Computed values

Q: What does r2SCAN with semicore states give for a Zn atom (bonded to 4 O at 1.88 to 2.07 Å) in amorphous multicomponent oxide with In, Ga and Zn cations in a mole ratio of 1:3:2 (defect-free, quenched sample 5) (remark: such values missed their lab check; a learned potential made the glass; the sign means little, as η is near 1)?
A: The quadrupole coupling C_Q of ⁶⁷Zn is -32.7 MHz.

Task: estimate the r²SCAN result for the Au_{Ni}–V_{Ni} pair in MnP-type nickel monosilicide (Pnma, no. 62) (in the lowest form on its migration path) (remark: a rival form or path lies close; not checked against measurements).
Answer: relaxation volume 6.4 Å³

Task: estimate the r²SCAN result for an H atom (neighbours Zn at 1.66 Å (which has 3 O), Zn at 1.92 Å (4 O); nearest O at 2.45 and 2.49 Å) at interstitial H (charge -1; as H on metal; nearest metals Zn at 1.7 Å, Zn at 1.9 Å, In at 2.5 Å, Zn at 2.6 Å and Zn at 2.7 Å) in In-Zn-O in the amorphous phase (In:Zn at. ratio 1:5) (remark: such values missed their lab check, which had only other elements; a learned potential made the glass; usually not the lowest form at this charge).
Answer: quadrupole coupling C_Q of ²H 0.059 MHz and field-gradient asymmetry η 0.14

Q: What does r2SCAN+rVV10 give for the reaction WCl5 → WCl4* + Cl* at a full inhibitor layer of (dimethylamino)trimethylsilane (bound by SiMe3(NMe2) → SiC5H14N* + ½ H2; 2.0 per nm²), less one molecule per cell, on W(110) (clean surface) (1.48 nm² cell) (remark: not checked against measurements; other bonds change too)?
A: The reaction energy (from the separated reactants to the adsorbed products) is -7.22 eV.

Q: What does transition-state theory on ωB97M(2)//PBE0-D3(BJ) give for the gas-phase reaction Co(acac)3 + NH3 → Co(NH2)(acac)2 + Hacac (acac: acetylacetonato) (remark: not checked against measurements; the saddle lies below the separated products; a ground state's spin is unsure; the products need a change of spin; a lower saddle may have been missed; the barrier from the reactants' complex may be much higher)?
A: The log10 of the rate per molecule in s⁻¹ under 100 Pa of the co-reactant (200 °C) is -9.6, the log10 of the rate per molecule in s⁻¹ under 100 Pa of the co-reactant (300 °C) is -7.4 and the log10 of the rate per molecule in s⁻¹ under 100 Pa of the co-reactant (400 °C) is -5.8.

Task: estimate the r2SCAN+rVV10//rev-vdW-DF2 result for the Mo3Al(211) surface (Pm-3n, no. 223) (outer planes as cut: Al2Mo2/Mo2/Mo2/Al2Mo2 at depths of 0.0/0.5/1.5/2.0 Å) (remark: not checked against measurements).
Answer: work function 3.98 eV

Q: What does LDA on r2SCAN+rVV10 geometries give for a free-standing (001) film of 4 cation layers cut from non-polar orthorhombic (Pbcn) Hf0.5Zr0.5O2 (indexed on a 5.0 × 5.7 × 5.2 Å cell, Hf and Zr in alternate planes, bare) (remark: not checked against measurements)?
A: The surface energy (mean of both faces) is 1.79 J/m2, the energy relative to the bulk monoclinic (P21/c) phase is 981.0 meV per cation, the energy of the crystal that it was cut from relative to the bulk monoclinic (P21/c) phase is 194.3 meV per cation and the magnitude of the difference between its faces' vacuum levels is 0.00 eV.

Task: estimate the LAK + Landauer transport result for N at the Σ11 (113)[1-10] symmetric tilt grain boundary in fcc Rh (interstitial, 2.78 solute atoms per nm²) (remark: the same calculation in r2SCAN missed its lab check on pure metals' clean boundaries; may not be converged).
Answer: specific resistance added to the clean boundary's 0.085 fΩ m², specific resistance 0.271 fΩ m², mean electron reflection probability 39.2 % and Landauer conductance per area 1.448 ×10¹⁵ S/m²

Task: estimate the r2SCAN + T-matrix and Boltzmann transport result for interstitial Zn in diamond-cubic Ge (Fd-3m) (neutral, 1e20 defects/cm³) (remark: this method missed its lab check; sensitive to a small gap between the defect's levels).
Answer: lattice thermal conductivity at 200 K 50.6 W/(m K), lattice thermal conductivity at 400 K 28.4 W/(m K) and lattice thermal conductivity at 600 K 20.0 W/(m K)

Q: What does transition-state theory on rev-vdW-DF2//r2SCAN+rVV10 give for the reaction Ru(C6H6)(chd) → Ru(C6H6)* + chd (Ru(C6H6)(chd) = (benzene)(1,3-cyclohexadiene)ruthenium) on 2×1-reconstructed Si(100) with both atoms of each dimer terminated by one H apiece (1.18 nm² cell, gas at 10 Pa) (remark: this method missed its lab check on sticking probabilities; a lower path may exist; from a constrained structure, not a true saddle; the adsorbed product is no minimum; the products lie above the transition state; with estimated vibrations)?
A: The log10 of the net rate per site in s⁻¹, ignoring competing reactions (150 °C) is -13.3, the log10 of the net rate per site in s⁻¹, ignoring competing reactions (250 °C) is -10.9, the log10 of the net rate per site in s⁻¹, ignoring competing reactions (350 °C) is -9.2 and the log10 of the net rate per site in s⁻¹, ignoring competing reactions (450 °C) is -8.0.

Task: estimate the ωB97M-V/SMD//B3LYP-D4 with 12 explicit outer waters result for CH2O2(aq) ⇌ H⁺(aq) + CHO2⁻(aq) (ligand, in any protonation state: formate) (remark: the method's mean absolute error on like measurements is 1.1 log units).
Answer: pKa at 25 °C 2.2 and standard Gibbs energy of reaction at 25 °C 12.3 kJ/mol

Task: estimate the ωB97X-D3(BJ) result for gaseous TaCl4I⁻ (doublet, anion of: tetrachloroiodotantalum).
Answer: zero-point energy 0.140 eV, lowest harmonic wavenumber 30 cm-1 and highest harmonic wavenumber 377 cm-1